Simulation summary

HSE predicts that an isolated sheet of SnGeSe<sub>2</sub> in P2<sub>1</sub>/m (2 layers thick) has a calculated direct band gap of 1.773 eV.

HSE gives ZrSc<sub>3</sub> in Pmmn a calculated bandgap energy of 0.0 eV.

r²SCAN predicts that the Pd<sub>2</sub>W(100) surface in Immm (d<sub>slab</sub> = 6.9 Å) has a density of states N(E) averaged over approximately E<sub>F</sub> ± 0.2 eV of 0.829 states/eV per atom.

HSE predicts that the AlGaAsSb(100) surface in Pmm2 (d<sub>slab</sub> = 10.5 Å) has a calculated direct band gap of 1.359 eV.

r2SCAN+rVV10 gives the Fe<sub>4</sub>HfGe<sub>2</sub>(100) surface in P4<sub>2</sub>/mnm (d<sub>slab</sub> = 3.5 Å) a work function φ of 4.4 eV.

MACE-MPA-0 (machine-learned potential) gives In<sub>3</sub>PtPrMg in Pmma a volume per atom of 23 Å³ per atom.

HISS+SOC gives the Nb<sub>2</sub>HfSi<sub>2</sub>(100) surface in P4/mbm (d<sub>slab</sub> = 3.4 Å) a density of states N(E) averaged over approximately E<sub>F</sub> ± 0.2 eV of 0.909 states/eV per atom.

HSE gives substitutional zinc on the aluminum site (Zn<sub>Al</sub>) (site 2 of 2) in Al<sub>4</sub>Ga<sub>3</sub>N<sub>7</sub> in R-3m (25% Zn doping) (remark: doubtful: the moment doesn't fit the electron count, so bands are partly filled on this k-mesh) a calculated largest E<sub>g</sub> near the Fermi energy of 2.410 eV, a calculated energy gap between occupied and unoccupied states of 0.000 eV, a net μ<sub>spin</sub> per cell of 0.750 μB and a maximum site-projected spin moment of 0.544 μB.

LDA predicts that Sn<sub>4</sub>Ni<sub>2</sub>Ca<sub>3</sub> in C2/m has a density of states N(E) averaged over approximately E<sub>F</sub> ± 0.2 eV of 0.557 states/eV per atom.

r2SCAN+rVV10 gives Ge3Zr2TiO9 in P3 a calculated largest E<sub>g</sub> near the Fermi energy of 2.701 eV and a calculated energy gap between occupied and unoccupied states of 2.701 eV.

GGA-PBEsol gives ZnAgSc<sub>2</sub> in Pmma a density of states N(E) averaged over approximately E<sub>F</sub> ± 0.4 eV of 0.916 states/eV per atom.

r²SCAN predicts that a neutral Se vacancy in a sheet of Ni5SiSe2 (32-atom cell, from the pure elements) has an energy of formation of 2.2 eV.

AM05 predicts that substitutional rubidium on the barium site (Rb<sub>Ba</sub>) in MgBaSiS<sub>4</sub> in P2<sub>1</sub>/m (1 out of 4) has a calculated largest E<sub>g</sub> near the Fermi energy of 2.494 eV and a calculated energy gap between occupied and unoccupied states of 0.000 eV.

r²SCAN gives BaCaAu10 in Pmmm a cell parameter a of 4.620 Å, a lattice parameter b of 5.664 Å and a c of 9.824 Å.

r²SCAN gives AlYCO in R-3m a m<sub>h</sub>* (harmonic average over directions) of 0.407 m_e.

r2SCAN+D4 gives substitutional sulfur on the selenium site (S<sub>Se</sub>) (3-fold site) in a sheet of Bi<sub>2</sub>Se<sub>2</sub>Te (7.14% S doping) (remark: doubtful) an ionization potential (IP) of 5.7 eV.

vdW-DF gives the In<sub>3</sub>Pd<sub>2</sub>PtY<sub>3</sub>(10-10) surface in P-62m (d<sub>slab</sub> = 19.7 Å) (remark: doubtful: it includes the strain energy of another functional's geometry) a specific surface energy of 1.2 J m⁻².

r²SCAN predicts that a (101)-cut slab of Ni<sub>4</sub>Co<sub>2</sub>Zr (~11 Å thick, indexed on the ordered crystal's axes) has a net spin moment of 0.7 μ_B/atom.

r2SCAN+D4 gives the (001) surface of Li2O in P42/mnm (4.6 Å film) (remark: doubtful: it includes the strain energy of another functional's geometry) a specific surface energy of 1.4 J m⁻².

GGA-PBEsol gives Na2ZrSe3 in C2/m an E<sub>f</sub> of -1.3 eV per atom.

DD-r2SCANH predicts that Bi substituting for Ba in Ba2LaTaO6 in R-3 (1 in 6) has a calculated energy gap between occupied and unoccupied states of 2.517 eV, a net μ<sub>spin</sub> per cell of 1 μB and a maximum site-projected spin moment of 0.452 μB.

r²SCAN predicts that a neutral missing sulfur atom (v<sub>S</sub>) (next to 3 Mo) in Mo<sub>3</sub>WS<sub>4</sub>Te<sub>4</sub> in Pmm2 (24 atoms/cell) has a calculated energy gap between occupied and unoccupied states of 0.117 eV.

r²SCAN predicts that In substituting for Si in Sc7Si2Te2 in Imm2 (1 in 6) has a substitutional energy of 1.0 eV.

r²SCAN gives substitutional platinum on the nickel site (Pt<sub>Ni</sub>) in NiYLa<sub>2</sub> in P4mm (1 out of 8) a substitutional energy of -2.0 eV.

r²SCAN predicts that a (10-10)-oriented surface of fully lithiated graphite (LiC<sub>6</sub>) (d<sub>slab</sub> = 7.5 Å) has a specific surface energy of 4.0 J m⁻².

HSE predicts that a neutral missing titanium atom (v<sub>Ti</sub>) (next to 8 Ti) in Rh<sub>3</sub>Ti<sub>4</sub> in R-3 (supercell of 28 atoms, under rhodium-rich conditions) (remark: doubtful: it includes the strain energy of another functional's geometry) has an energy of formation of -0.3 eV.

GGA-PBEsol predicts that In<sub>2</sub>Au<sub>3</sub>Pd<sub>2</sub> in C2/m has an E<sub>f</sub> of -0.3 eV per atom.

r²SCAN gives the MgBaS<sub>2</sub>(001) surface in Pnma (d<sub>slab</sub> = 6.9 Å) an ionization potential (IP) of 5.9 eV.

PBEsol+DMFT predicts that a neutral missing iron atom (v<sub>Fe</sub>) (site 1 of 4) in NiFe<sub>15</sub> in Pm-3m (32 atoms/cell) has a largest lasting magnetic moment of any d shell in the paramagnetic regime of 2.140 μB and a max. d-shell μ<sub>inst</sub> of 2.559 μB.

r²SCAN predicts that Ti6CSb2 in Fm-3m has a volume per atom of 16 Å³ per atom.

BEEF-vdW gives W substituting for V in NbVAl6 in P4/mmm (1 in 4) a density of states N(E) averaged over approximately E<sub>F</sub> ± 0.4 eV of 0.238 states/eV per atom.

PET-OMAD-S (machine-learned potential) gives substitutional cadmium on the calcium site (Cd<sub>Ca</sub>) in RhCaGe<sub>3</sub> in I4mm (1 out of 5) a substitutional energy of 2.8 eV.